Simulation summary

Q: What does DFT (LDA) give for Li4BaMgSi2 in Pmm2 (-3.6% biaxial strain in the (100) plane) (remark: doubtful: the average over energy may be far from the value at the Fermi level itself, and can even change the other way)?
A: The density of states within about 0.2 eV of the Fermi level is 0.181 states/eV per atom.